First-principles data

Q: What does PBEsol+DMFT at 600 K with a fixed double counting give for Cr3IrN (Pm-3m, #221) (double counting: fixed, kelvin: 600)?
A: The magnetic ions' share of the states at the poorer edge of the gap by DMFT, taken as 0 if there is no gap or a wide band sets it is 0.0 %.

Task: estimate the r2SCAN meta-GGA result for MoRe3Co2P3 (Amm2, #38) (no spin).
Answer: bulk modulus 292 GPa